Computed values

| formula | space group | system | method | result |
|---|---|---|---|---|
| SrMn3Al9 | C2/m | - | DFT (r2SCAN) | calculated band gap 0.00 eV |
| Zr-Be-In compound Zr2Be2In | P4/mbm | (301) face | DFT (r2SCAN) | surface energy per unit area 2.03 J m⁻² |